DFT results

LDA gives MnP-type nickel monosilicide [Pnma] a heat of formation of -0.5 eV/atom. Measurements on it find a formation enthalpy of -85.772 kJ/mol.
PBEsol gives Ga5P2As2Sb [I-4m2] an orientationally averaged effective hole mass (harmonic average) of 0.103 m_0.
HSE06 predicts that ScAlCO [R-3m] has a calculated band gap of 1.2 eV.
AM05 gives WMoN2 [P-3m1] a N(E) within ~0.2 eV of E_F of 0.449 states/eV per atom and a Fermi velocity averaged over the Fermi surface of 7.279 10⁵ m/s.